Calculated properties

wurtzite GaN (P63mc, No. 186), As-Be pair (As_N–Be_Ga), charge +1, atom: Be with 3 N at 1.68 to 1.74 Å and 1 As at 2.21 Å, part of the defect; r2SCAN ΔSCF (remark: such values missed their lab check, which had only other elements; functionals differ on Be's initial-state shifts); initial-state Be 1s binding-energy shift with respect to the Be_Ga defect with charge -1: 0.90 eV; final-state contribution to the Be 1s core-level shift relative to Be on the Ga site in charge state -1: -0.10 eV